| compound | system | theory | remark | result |
|---|---|---|---|---|
| bare C54-TiSi2(001) | W atom (bonded to 6 F, and to 2 Si and Ti of the surface) of intact adsorbed WF6, coverage 0.64 per nm² | r2SCAN+rVV10 | the thin slab distorts; the surface is metastable, as it has a lower form; at best metastable, as a reacted form is lower | shortest W-F bond distance 1.90 Å; longest W–F bond 2.15 Å; length of the W-Si bond to the substrate 2.55 Å; length of the W-Ti bond to the substrate 2.75 Å; vertical offset Δz from the highest non-H atom of the pre-adsorption surface 2.0 Å |
| NH2- and NH-covered beta-phase Si3N4(0001) (6.0 and 6.0 per nm², respectively) | W atom (in F5W; bonded to 5 F, and to N of the surface) of the adsorbed product of the step N-H* + WF6 → N-WF5* + HF, adsorbate coverage of 0.67 per nm² | r2SCAN+rVV10 | the product may have lower forms | shortest W-F bond distance 1.88 Å; longest W–F bond 1.92 Å; length of the W-N bond to the substrate 1.79 Å; vertical offset Δz from the highest non-H atom of the pre-adsorption surface 1.7 Å |